Simulation summary

formula & symmetry & functional & remark & excess enthalpy over a mechanical mixture of F-43m AlN and F-43m AlP [meV/atom] \\
\hline
tetragonal Al2PN & P-4m2, No. 115 & DFT (r2SCAN) & doubtful: it includes the strain energy of another functional's geometry & 309.7 \\